r2SCAN meta-GGA predicts that In2Al3N5 (I-4m2) has a lattice constant a of 3.254 Å and a cell length c of 23.21 Å.
r2SCAN meta-GGA predicts that Ge11Si (R3) has a lattice constant a of 6.888 Å and a cell length c of 19.71 Å.
DFT (PBEsol) gives La₂FeGe₄ (Amm2) a lattice constant a of 4.237 Å, a unit-cell parameter b of 4.326 Å, a cell length c of 16.21 Å, a ρ_calc of 6.974 g/cm³, a nearest-neighbor distance averaged over all atoms of 2.613 Å and a minimum atomic pair distance r_min of 2.304 Å.
HSE06 hybrid DFT gives nitrogen-site arsenic (AsN) (next to 3 Be and 1 P) in Be₂PN₃ (Cmc2₁) (1 of 18 replaced) a lattice constant a of 8.596 Å, a unit-cell parameter b of 4.957 Å, a cell length c of 4.625 Å, a ⟨d⟩ from the doped site to its 4 NNs of 2.035 Å and a volume change per atom of 6.007 %.
r2SCAN meta-GGA gives ruthenium-site cobalt (CoRu) in RuNi₃Al₄ (Cmmm) (1 of 4 replaced) a lattice constant a of 5.670 Å, a unit-cell parameter b of 8.260 Å, a cell length c of 4.114 Å, a ⟨d⟩ from the doped site to its 14 NNs of 2.638 Å and a volume change per atom of -1.107 %.
r2SCAN meta-GGA predicts that Ca₃AuAl₃Ge₂ (P31m) has a lattice constant a of 6.996 Å and a cell length c of 4.380 Å.
HSE06 hybrid DFT predicts that SrLaCuSe₃ (P2₁/m) has a lattice constant a of 8.856 Å, a unit-cell parameter b of 4.191 Å, a cell length c of 9.118 Å, a ρ_calc of 5.270 g/cm³, a nearest-neighbor distance averaged over all atoms of 2.774 Å and a β angle of the conventional unit cell of 101.1 °.
r2SCAN meta-GGA predicts that Hf₅W₄ (I4/mmm) has a lattice constant a of 10.18 Å, a cell length c of 3.297 Å, a ρ_calc of 15.82 g/cm³, a nearest-neighbor distance averaged over all atoms of 2.778 Å and a mean separation ⟨d⟩ between hafnium and its 14 closest neighbors of 3.130 Å.
r2SCAN meta-GGA predicts that Ge substituting for Si in IrPtSi (F-43m) (1 in 8) has a lattice constant a of 5.654 Å, a ⟨d⟩ from the doped site to its 8 NNs of 2.483 Å and a volume change per atom of 0.896 %.
r2SCAN meta-GGA predicts that ZrTiPd₂Cu₂Al₂ (P-4m2) has a lattice constant a of 4.382 Å, a cell length c of 6.268 Å, a ρ_calc of 7.353 g/cm³, a nearest-neighbor distance averaged over all atoms of 2.661 Å and a mean separation ⟨d⟩ between zirconium and its 14 closest neighbors of 2.908 Å.
r2SCAN meta-GGA gives indium-site titanium (TiIn) in InGaAl₂P₄ (Amm2) (1 of 4 replaced) a lattice constant a of 3.912 Å, a unit-cell parameter b of 7.886 Å, a cell length c of 11.18 Å, a ⟨d⟩ from the doped site to its 4 NNs of 2.429 Å and a volume change per atom of -0.668 %.
r2SCAN meta-GGA gives iron-site beryllium (BeFe) (site 1 of 4) in Fe₁₃Ge₃ (Pm-3m) (1 of 26 replaced) a lattice constant a of 5.746 Å, a ⟨d⟩ from the doped site to its 8 NNs of 2.424 Å and a volume change per atom of -0.915 %.
r2SCAN meta-GGA predicts that V₅W₄Ru (P4/mmm) has a lattice constant a of 3.046 Å, a cell length c of 15.32 Å, a ρ_calc of 12.75 g/cm³, a nearest-neighbor distance averaged over all atoms of 2.639 Å and a minimum atomic pair distance r_min of 2.626 Å.
r2SCAN meta-GGA gives Al substituting for Sn (5-fold site) in Sr2MgIr4Sn3 (P-4m2) (8.33% Al) a lattice constant a of 4.426 Å, a cell length c of 11.04 Å, a ⟨d⟩ from the doped site to its 5 NNs of 2.495 Å and a volume change per atom of -0.884 %.
r2SCAN meta-GGA predicts that Sc₂Pt₃CuSi₄ (P-4m2) has a lattice constant a of 3.890 Å and a cell length c of 10.48 Å.
r2SCAN meta-GGA predicts that Ti₂WCu (P4/mmm) has a lattice constant a of 3.175 Å and a cell length c of 6.025 Å.
r2SCAN meta-GGA predicts that sulfur-site selenium (SeS) (site 3 of 4) in Cd₅HgS₄Te₂ (P1) (1 of 16 replaced) has a lattice constant a of 4.331 Å, a unit-cell parameter b of 7.509 Å, a cell length c of 11.43 Å, a ⟨d⟩ from the doped site to its 4 NNs of 2.670 Å and a volume change per atom of 0.548 %.
r2SCAN+D3(BJ) gives TiSnPtS₆ (R3) a lattice constant a of 6.124 Å, a cell length c of 17.27 Å, a ρ_calc of 4.919 g/cm³, a nearest-neighbor distance averaged over all atoms of 2.411 Å and a mean layer spacing of 5.758 Å.
r2SCAN meta-GGA predicts that zinc-site nickel (NiZn) (site 2 of 2) in MgRh₄Zn₂Ge (P4/mmm) (1 of 8 replaced) has a lattice constant a of 4.241 Å, a cell length c of 6.033 Å, a ⟨d⟩ from the doped site to its 8 NNs of 2.619 Å and a volume change per atom of -0.375 %.
HSE06 hybrid DFT predicts that bromine-site chlorine (ClBr) (site 2 of 2) in KTl₂Br₃ (C2/m) (1 of 15 replaced) has a lattice constant a of 8.208 Å, a unit-cell parameter b of 14.26 Å, a cell length c of 4.743 Å, a ⟨d⟩ from the doped site to its 6 NNs of 3.284 Å and a volume change per atom of -0.794 %.
r2SCAN meta-GGA gives palladium-site zinc (ZnPd) in SrPd₄In₆ (I-42m) (1 of 12 replaced) a lattice constant a of 7.047 Å, a cell length c of 9.980 Å, a ⟨d⟩ from the doped site to its 8 NNs of 2.799 Å and a volume change per atom of 0.042 %.
r2SCAN+D3(BJ) gives Ta₂WVS₈ (Pmm2) a lattice constant a of 3.260 Å, a unit-cell parameter b of 12.22 Å, a cell length c of 5.640 Å, a ρ_calc of 6.306 g/cm³, a nearest-neighbor distance averaged over all atoms of 2.412 Å and a mean separation ⟨d⟩ between tantalum and its 6 closest neighbors of 2.445 Å.
r2SCAN meta-GGA predicts that Mg2Cd3S3Se2 (Imm2) has a lattice constant a of 4.177 Å, a unit-cell parameter b of 4.185 Å and a cell length c of 29.28 Å.
r2SCAN meta-GGA predicts that hafnium-site tantalum (TaHf) in HfPt₃Pd₄ (C2/m) (1 of 4 replaced) has a lattice constant a of 16.12 Å, a unit-cell parameter b of 4.012 Å, a cell length c of 3.949 Å, a ⟨d⟩ from the doped site to its 12 NNs of 2.763 Å and a volume change per atom of -0.434 %.